Computed values

GGA-PBEsol gives a (010)-oriented surface of LiC₂HO₂ (space group P1̄) (9.4 Å film) an electron affinity of 3.34 eV.
r2SCAN meta-GGA predicts that a (101̄1)-oriented surface of Pt₃Au₂ (space group R3̄m) (9.7 Å film) has a mean distance to the nearest neighbour of 2.709 Å, a distance between the film's outermost nuclei of 8.589 Å and a shortest distance between two atoms of 2.649 Å.
HSE06 hybrid DFT predicts that a (110)-oriented surface of AuCu (space group Pm3̄m) (10.8 Å film) has a work function of 4.77 eV.
HSE06 hybrid DFT gives PdRh₂PtAg₂ (space group C2/m) a density of states within about 0.4 eV of the Fermi level of 0.743 states/eV per atom and an energy of mixing from RhPtAg and PdRhAg in the P2/m structure of -8.613 meV/atom.
r2SCAN meta-GGA gives SrNb6Sn6 (space group P6/mmm) a lattice constant a of 5.819 Å and a lattice constant c of 9.712 Å.
PET-OMAD-S (machine-learned potential) gives Zr₃Ta₃SiGe₂ (space group P6̄) a formation energy of -0.63 eV/atom.
r2SCAN meta-GGA gives a (101)-oriented surface of Ta₅Mo₄Pt (space group P4/mmm) (9.5 Å film) a work function of 3.64 eV.
GGA-PBEsol predicts that a (110) thin film of PdNi₄ (about 8 Å thick ({210} on the underlying cubic axes), with Fe for the outermost Ni) has a net magnetic moment of 1.10 μB/atom.
HSEsol predicts that a neutral vacant Se site (VSe) (site 1 of 3) in Sb₂SSeTe (space group P1) (30-atom cell) has a computed widest gap near the Fermi level of 0.885 eV and a computed gap between filled and empty levels of 0.885 eV.
SCAN+rVV10 gives a (112̄0)-oriented surface of SrSnTeO₆ (space group P312) (5.3 Å film) an electron affinity of 3.97 eV.
GGA-PBEsol predicts that Eu2CoRu3Si4 (space group C222) has a bulk modulus of 128 GPa.
HSE12s+SOC gives a (001)-oriented surface of WInO₄ (space group P2₁/c) (10.6 Å film) an electron affinity of 4.52 eV.
GGA-PBEsol predicts that the (100) surface of MnNi4Ge (space group C2/m) (11.2 Å film) has a surface energy of 2.49 J/m2.
r2SCAN meta-GGA predicts that Pb-site Ga (GaPb) in Pb₂Ti₃O₈ (space group P1̄) (1 in 4) has a net spin moment of the cell of 1 μB and a largest spin moment on one atom of 0.354 μB.
DFT-LDA predicts that a (110)-oriented surface of NaAuC₂ (space group P4/mmm) (10.5 Å film) has a surface energy of 0.25 J/m2.
r2SCAN meta-GGA predicts that a (101)-oriented surface of Ir₂Co (space group I4/mmm) (10.3 Å film) has a surface energy of 2.73 J/m2.
MACE-MPA-0 (machine-learned potential) predicts that AgInSn₂ (space group P4/mmm) has an elastic constant C44 of 8.00 GPa, a Poisson's ratio (Hill average) of 0.402, a longitudinal speed of sound in a polycrystal of 2.658 km/s, a transverse speed of sound in a polycrystal of 1.075 km/s and an elastic Debye temperature of 123.4 K.
MACE-MPA-0 (machine-learned potential) predicts that FeCoNi₃ (space group Cmcm) has a formation energy of -0.05 eV/atom.
PET-OMAD-S (machine-learned potential) gives Ag-site Au (AuAg) (11-fold site) in YAg₆Al₄ (space group P6̄m2) (1 in 18) a substitution energy of -0.69 eV.
rVV10 gives a free-standing 2D crystal of AgGaP₂S₆ (space group C2) (1 layer) a cleavage energy of 0.33 J/m2.
r2SCAN meta-GGA predicts that the (11-20) surface of AgInSe2 (space group P3m1) (4.3 Å film) has an ionization energy of 5.95 eV.
PET-OMat-S (machine-learned potential) gives ordered Cs₀.₅Rb₀.₅Au (space group Amm2) a volume of 40.1 Å³/atom.
GGA-PBEsol gives FrLi₂P (space group Pmmn) a formation energy of -0.51 eV/atom.
v2-sregTM gives the (110) surface of CaScZnGa (space group F-43m) (12.2 Å film) a density of states within about 0.2 eV of the Fermi level of 0.526 states/eV per atom.